First-principles data

## Si DB with three O nearest neighbours near the Si(001)/SiO<sub>2</sub> interface (model #3), d = 3.6 Å into a-SiO<sub>2</sub> from interface 2, E<sub>F</sub> − E<sub>V</sub>(Si) = 0, H<sub>2</sub>-molecule chemical potential
r2SCAN results
remark: one site in one model; not checked against measurements
formation energy relative to the H-passivated site (q = +1): 2.15 eV
formation energy relative to the H-passivated site (q = 0): 1.88 eV